Computed values

formula  space group  functional  result
Ge1 Na6 Te1  P-6m2, No. 187  PET-OMat-S (machine-learned potential)  shear modulus (Hill average) 6.55 GPa; Young's modulus (Hill average) 17.32 GPa; elastic constant C11 27.64 GPa; elastic constant C12 18.62 GPa; elastic constant C13 5.46 GPa; elastic constant C33 33.05 GPa
Mo1 O5 W1  Cmcm, No. 63  vdW-DF-cx+U  calculated band gap 0.00 eV